F$_{2}$ on the TiN(111) surface passivated by 1 ML of oxygen in the next nitrogen lattice sites, a third of it O-H groups and the rest bare O, coverage 1.08 per nm², reacted: split into 2 × F (on Ti), 1 F-F bond opened / rev-vdW-DF2 (remark: an idealized termination) / shortest bond from adsorbate F to surface Ti 1.81 Å
SiF$_{4}$/r-TiO$_{2}$(110) (clean), molecular adsorbate, areal density 0.87 nm⁻² / r2SCAN+rVV10 (remark: at best metastable, as a reacted form is lower in r2SCAN+rVV10) / shortest bond from adsorbate F to surface Ti 2.44 Å / largest change in Si-F bond length on adsorption 0.019 Å
F2 adsorbed on bare Ti(0001), coverage 0.84 per nm², reacted: split into 2 × F (on Ti), 1 F-F bond opened / r2SCAN+rVV10 (remark: the slab's magnetism is unchecked; the slab's magnetism is probably much exaggerated) / shortest bond from adsorbate F to surface Ti 2.07 Å
SiHF3 adsorbed on Si/Ti-terminated C54-TiSi2(131) (axes a < b < c) / rev-vdW-DF2 (remark: some starts fell apart, so it may be short-lived) / shortest bond from adsorbate F to surface Ti 1.96 Å / shortest bond from adsorbate Si to surface Si 2.44 Å / shortest bond from adsorbate Si to surface Ti 3.02 Å / longest F-Si bond length within the adsorbate 1.92 Å / Si-H bond length within the adsorbate 1.48 Å